| crystal | space group | case | method | remark | energy relative to the P$\bar{6}$m2 ordering with 30% unlike pairs [meV per atom] |
|---|---|---|---|---|---|
| NbSSe | P$\bar{3}$m1 | P$\bar{3}$m1 configuration, 15% heteroatomic pairs | PBE | doubtful: it includes the strain energy of another functional's geometry | 1.974 |